At the r2SCAN meta-GGA level, indium phosphide (001) covered by Y3Si5 shows an interfacial energy of -0.08 J m⁻².
According to r2SCAN meta-GGA, germanium(110) covered by Pd3B has an interfacial energy of -0.21 J m⁻².
According to r2SCAN meta-GGA, boron arsenide (001) covered by indium has an interfacial energy of 0.32 J m⁻².
At the r2SCAN meta-GGA level, indium phosphide (110) covered by Ti5Ge3 shows an interfacial energy of 0.29 J m⁻².
At the r2SCAN meta-GGA level, aluminum nitride (0001) covered by titanium trialuminide shows an interfacial energy of 1.77 J m⁻².
According to r2SCAN meta-GGA, α-Ga2O3(0001) covered by yttrium dihydride has an interfacial energy of -4.03 J m⁻².
According to r2SCAN meta-GGA, germanium(110) covered by ruthenium dioxide has an interfacial energy of -1.92 J m⁻².
According to r2SCAN meta-GGA, SiGe(001) covered by Cu3Se2 has an interfacial energy of 0.44 J m⁻².
At the r2SCAN meta-GGA level, Re on Ga2AsP(110) shows an interfacial energy of 1.38 J m⁻².
At the r2SCAN meta-GGA level, CoSi on Si(110), with segregated Ga shows an interfacial energy of 1.58 J m⁻².
At the r2SCAN meta-GGA level, indium phosphide (110) covered by Zr5Ge3 shows an interfacial energy of -0.18 J m⁻².
According to r2SCAN meta-GGA, diamond(110) covered by Hf3Si2 has an interfacial energy of 3.87 J m⁻².